Calculated properties

With ωB97M-V//ωB97X-D3(BJ), we obtain for the removal of one oxygen atom from an isolated FNO2 molecule to leave FNO (remark: not checked against measurements) a ΔE_diss(0 K) of 2.86 eV.
Calculations on the gas-phase dissociation GeCl2(NMe2) → GeCl(NMe2) + Cl with r2SCAN-D4//ωB97X-D3(BJ) (remark: not checked against measurements) yield a ΔE_diss(0 K) of 2.20 eV.